First-principles data

Q: What does r2SCAN molecular dynamics give for the recoil ejection of HfF from the surface of rearranged form of amorphous HfO2 with F, then modified (O replaced by 2 F: 3.3 per nm²) (centre-of-mass kick of 15.9 eV on HfF along the outward normal, anchored by 6 Hf-F bonds, Hf 1.82 Å under the highest atom, 1.19 nm² cell, 0 K, one trajectory, fragment defined as the kicked atoms plus attached ligands, excluding any that came off) (remark: may be off, as the trajectory didn't conserve energy well; a learned potential made the glass)?
A: The M_frag (atomic spheres) at 141.75 fs is 0.00 μ_B, the M_frag (atomic spheres) at 170.66 fs is 0.00 μ_B, the M_frag (atomic spheres) at 194.66 fs is 0.00 μ_B, the M_frag (atomic spheres) at 220.96 fs is 0.00 μ_B and the M_frag (atomic spheres) at 250.65 fs is 0.00 μ_B.

Task: estimate the r2SCAN molecular dynamics result for the recoil ejection of SiF(OH) from the surface of α-quartz SiO2(0001) with 9.7 geminal silanols per nm² after addition of 0.7 HF per nm² (centre-of-mass kick of 18.82 eV on SiF(OH) along the outward normal, anchored by 2 Si-O bonds, Si 3.17 Å under the highest atom, 1.44 nm² cell, 0 K, one trajectory, fragment defined as the kicked atoms plus attached ligands, excluding any that came off) (remark: may be off, as the trajectory didn't conserve energy well).
Answer: M_frag (atomic spheres) at 7.22 fs 0.00 μ_B, M_frag (atomic spheres) at 14.74 fs 0.00 μ_B, M_frag (atomic spheres) at 24.45 fs 0.00 μ_B, M_frag (atomic spheres) at 38.94 fs 0.00 μ_B, M_frag (atomic spheres) at 62.89 fs 0.00 μ_B and M_frag (atomic spheres) at 95.36 fs 0.00 μ_B